First-principles data

DFT (r2SCAN) predicts that the (110) face of A15 Zr3Sn has a surface energy γ of 1.7 J m⁻². DFT (r2SCAN) gives Ba3YIn2O4 (P-42m) a magnetic moment per atom of 0.0 μ_B/atom. DFT (r2SCAN) predicts that NaPtRhO4 (P2/m) (no spin) has a calculated density of 7.27 g/cm3 and an atomization energy per atom of 4.40 eV atom⁻¹. hybrid DFT (HSE06) predicts that NaAgBeSiS4 (I-4) has a computed direct band gap of 3.85 eV.